Calculated properties

Hf4NbN5 (R-3m)
functional: rev-vdW-DF2
cell volume per atom: 11.4 Å³ per atom

hexagonal C2NbSi (No. 186)
functional: optB88-vdW
single-crystal elastic constant C33: 339.8 GPa
single-crystal elastic constant C44: 64.34 GPa

Mg2Pb (Fm-3m), -1% uniaxial strain along [110]
functional: r2SCAN+D3(BJ)
remark: doubtful: the gap is so narrow that the bands may be crossed or inverted
theoretical lowest direct band-gap energy E_dir: 0.662 eV

rhombohedral Au3Hf (No. 166)
functional: GGA-PBEsol
cell volume per atom: 17.9 Å³ per atom